Simulation summary

formula & case & functional & remark & harmonic wavenumber [cm-1] & harmonic wavenumber with D in place of H [cm-1] \\
\hline
amorphous SiO$_2$ with 4.1 OH/nm² & band of the symmetric Si-O stretch of OH bonded to Si (one mode per cell) at the reacting site before the step O-H* + (O)2Hf(C5H5)(NMe2)* → (O)3Hf(C5H5)* + HNMe2 (earlier: HfCp(NMe2)3 binds at O-H and loses NMe2 as HNMe2, then the grafted group loses NMe2 as HNMe2 to another O-H), lateral cell size 1.5 nm² & r2SCAN+rVV10 & such values missed their lab check in r2SCAN+rVV10; one small patch, and a learned potential made the glass & 903 & 911 \\